DFT results

When the reaction Rh(EtCp)(cod)* → Rh(cyclo[CH2CH2CHCHCH2CHCHCH])(EtCp)* + H* on Rh(211) (cod: 1,5-cyclooctadiene) is calculated with optB88-vdW//rev-vdW-DF2 (remark: the same calculation in rev-vdW-DF2 missed its lab check), the E_a,app (from the gas-phase reactant) is -2.62 eV.
We ran DD-r2SCAN on Al on Si's site next to B on Si's site in β-Si3N4 (P63/m) (in its lowest form at each charge) (remark: the supercell may bias an open shell's anisotropy; not checked against measurements) and found that its algebraically smallest eigenvalue of P_ij, the elastic dipole tensor, in the -1 charge state with E_F at the valence-band edge (positive if the crystal expands) is -5.5 eV, its intermediate principal value of the force dipole tensor (elastic dipole, positive for dilation of the crystal) in the -1 charge state, E_F at the valence band top is -3.9 eV and its maximum principal elastic dipole, charge -1, E_F − E_VBM = 0 (positive for expansion) is -0.6 eV.
We ran r2SCAN+rVV10//rev-vdW-DF2 on CHOH on acac-precovered Ru(0001) (2.5 acac/nm²) (1.59 nm² cell, acac: acetylacetonate) (remark: the same calculation in rev-vdW-DF2 missed its lab check on clean surfaces; an adsorbed state may be short-lived; the clean surface's cell may differ in width) and found that its change in adsorbate binding energy from the clean surface (positive = weakened, negative = strengthened) is -0.06 eV.
We ran r2SCAN+rVV10 on monolayer NbOCl2 in the NbOI2 structure (at -1% biaxial strain, uniform polarization reversal at fixed lattice, s is the path length over all atoms) (remark: not checked against measurements) and found that its relative energy at s = 0.03 Å is 1.4 meV per 8-atom cell, its relative energy at s = 0.07 Å is 4.0 meV per 8-atom cell, its relative energy at s = 0.11 Å is 5.7 meV per 8-atom cell, its relative energy at s = 0.27 Å is 0.7 meV per 8-atom cell and its relative energy at s = 0.42 Å is 4.9 meV per 8-atom cell.
We ran optB86b-vdW on r2SCAN geometries on interstitial Cu in RhSi (Pnma) (remark: not checked against measurements) and found that its solution energy of Cu relative to bulk Cu is 1.91 eV.
When a single Al adatom at a B-type step on Al(111) with Ta in every other edge site is calculated with transition-state theory on RPBE with r2SCAN+rVV10's prefactor (remark: the same calculation in r2SCAN+rVV10 missed its lab check on barriers; the added element's arrangement is assumed), the k_hop,down per path (T = 25 °C) is 2e+09 s⁻¹, the k_hop,down per path (T = 100 °C) is 8.4e+09 s⁻¹, the k_hop,down per path (T = 250 °C) is 4.4e+10 s⁻¹ and the k_hop,down per path (T = 400 °C) is 1.1e+11 s⁻¹.
We ran DFT-HSE06 on the Al-Si pair (Al_B–Si_B) in h-BN (P63/mmc) (charge state 0, total spin S = 1/2, near-C1 symmetry, experimental lattice constants) and found that its total spin-up minus spin-down population of the Al atoms is 0.00 electrons, its total spin-up minus spin-down population of the B atoms is 0.10 electrons, its total spin-up minus spin-down population of the N atoms is 0.31 electrons and its total spin-up minus spin-down population of the Si atoms is 0.58 electrons.
When CCHCHCCO/Pt(111) is calculated with rev-vdW-DF2, the net atoms-in-molecules (AIM) charge of the adsorbate is -0.26 e, the work function change upon adsorption at one adsorbate per 1.29 nm² is -0.38 eV and the largest harmonic frequency of the adsorbed species is 3097 1/cm.